Computed values

MoW4NbC6 (P-6m2) was studied in revTPSS, where its density of states within about 0.4 eV of the Fermi energy equals 0.277 states/eV per atom.